Simulation summary

| Crystal | Symmetry | Case | Method | Remark | Result |
|---|---|---|---|---|---|
| tetragonal BaAu2Sn2 | P4/nmm, no. 129 | DFT-r2SCAN optimised crystal structure | LAK + Boltzmann transport with a constant mean free path | not checked against measurements | transverse orbital magnetoresistance Δρ/ρ (averaged over three axes, with field times mean free path at 100 T nm) 3.2 %; transverse orbital magnetoresistance Δρ/ρ (averaged over three axes, with field times mean free path at 1000 T nm) 65 %; longitudinal orbital magnetoresistance Δρ/ρ (averaged over three axes, with field times mean free path at 100 T nm) 1.5 %; longitudinal orbital magnetoresistance Δρ/ρ (averaged over three axes, with field times mean free path at 1000 T nm) 19 % |
| reaction Co(CH2CHCH2)* → Co* + CH2CHCH2* on Co/Si-terminated CoSi(100) precovered with 8.5 SiCl per nm² | - | 1.17 nm² of surface per periodic cell | harmonic transition-state theory on optB88-vdW//rev-vdW-DF2 | the same calculation in rev-vdW-DF2 missed its lab check on clean surfaces' barriers; the search may have missed a lower arrangement of the layer; a lower path may have been missed; no saddle, and the path may rise further | log10 of the forward rate constant in s⁻¹ (200 °C) 9.2; log10 of the forward rate constant in s⁻¹ (300 °C) 10.0; log10 of the forward rate constant in s⁻¹ (400 °C) 10.5 |
| dimer-reconstructed Si(100)-(2×1) surface with each dimer atom capped by one H | - | etch step (*Si)2(*SiH)SiH + H2O(g) + NH3(g) → (*Si)2(*SiH)Si(OH) + H2(g) + NH3(g) (H2O replacing H, with NH3 as the proton's relay), simulation cell with a 1.18 nm² cross-section parallel to the surface | RPBE//r2SCAN+rVV10 | not checked against measurements | co-adsorption energy of both molecules before reaction (negative if bound) 0.03 eV; reaction energy (from the separated reactants to the separated products) -0.39 eV; reaction energy (from the separated reactants to the adsorbed products, before desorption) -0.16 eV; desorption energy of both gaseous products -0.23 eV |
| the gas-phase reaction [GaCl2(NH2)]2 → 2 GaCl2(NH2) | - | - | CCSD(T)//PBE0-D3(BJ) | not checked against measurements | dissociation enthalpy at 298 K 233.2 kJ/mol |
| fluorinated wurtzite ZnO(10-10), with 11.9 F per nm² | - | reaction Zn* + F* + Sn(acac)2(g) → Zn(acac)* + SnF(acac)(g) at a top Zn atom (originally bonded to 4 F and 1 O), 1.34 nm² cell | ωB97M-V//r2SCAN+rVV10 | not checked against measurements; the surface is metastable, as it has a lower form | reaction energy of the ligand's uptake -1.00 eV |
| monoclinic HfO2 | P21/c | interstitial Hf, charge +1, spin 1/2, about C1 symmetry, nucleus: Hf with 7 O at 2.11 to 2.26 Å and 1 Hf at 2.72 Å, 2.72 Å from the atom with the most spin | PBEsol on HSE06 geometries | - | net spin on the atom (in its Voronoi cell) 0.208 electrons |
| D8m pentamolybdenum trisilicide | - | - | RPBE | not checked against measurements | Fermi surface area summed over both spins 19.0 Å⁻²; mean Fermi velocity 3.46 ×10⁵ m/s; density of states at the Fermi level 0.551 states/(eV atom) |
| orthorhombic disilicon dinitride oxide | Cmc21, no. 36 | point defect Sr_Si | r2SCAN with HSE06 band edges + a polaron self-interaction correction | such peaks were too low in GaN | emission peak if radiative (electron capture at charge -1) 1.84 eV |